We ran HSE06 hybrid DFT on YVS4 (I41/a) (remark: without LO-TO splitting) and found that its highest optical phonon frequency at Γ is 478 1/cm.
We ran HSE06 hybrid DFT on Ga3AlPAs3 (P3m1) (+2% biaxial strain in the (0001) plane) and found that its a is 4.048 Å, its unit-cell parameter c is 12.98 Å, its calculated density is 4.435 g cm⁻³, its mean nearest-neighbour distance is 2.447 Å, its shortest Al–neighbor distance in the first coordination shell is 2.470 Å and its first-shell Al bond distance (max.) is 2.471 Å.
When LiCa2La3Co3Cu3 (C2) is calculated with r²SCAN+rVV10, the electronic DOS in a window of about ±0.4 eV centered on the Fermi energy is 0.656 states/eV per atom and the enthalpy of mixing ΔH_mix from the Amm2 end members CaLaCoCu and LiLaCoCu is 10.89 meV atom⁻¹.
We ran DFT (PBEsol) on CuGa3As2Se2 (P-4m2) (at 1.5 GPa) and found that its volume per atom is 21.7 Å^3/atom.
When MgY3N (Pm-3m) (+3% biaxial strain in the (001) plane) is calculated with WC, the volume per atom is 23.4 Å^3/atom.
We ran DFT (PBEsol) on HfZrNbN3 (P63mc) and found that its bulk resistivity at room temperature is 38.8 μΩ-cm.
When YTiN2 (R-3m) is calculated with r2SCAN meta-GGA, the E_form is -1.85 eV atom⁻¹.
We ran DFT (PBEsol) on Ga2AlAs3 (P3m1) (+2.4% biaxial strain in the (0001) plane) and found that its ΔE vs. the undeformed cell is 12.69 meV atom⁻¹ and its average in-plane normal stress (+ tensile, − compressive) is 3.577 GPa.
When Ca2VO3 (C2/m) is calculated with HSE06 hybrid DFT, the E_form is -2.81 eV atom⁻¹.
We ran HSE06 hybrid DFT on Nb2TiMo3 (Cmm2) and found that its calculated E_g is 0.00 eV.
When CuTlSe2 (I-42d) is calculated with DFT (PBEsol), the E_form is -0.20 eV atom⁻¹. Experimentally, CuTlSe2 (I-42d) has a formation enthalpy of -97.91 kJ/mol (298 K, EMF).
When Zn2GeSiN4 (I-42m) (-3% uniaxial strain along [001]) is calculated with r2SCAN meta-GGA, the a is 4.356 Å, the unit-cell parameter c is 8.963 Å, the calculated density is 5.615 g cm⁻³, the mean nearest-neighbour distance is 1.834 Å, the shortest Si–neighbor distance in the first coordination shell is 1.759 Å and the first-shell Si bond distance (max.) is 1.759 Å.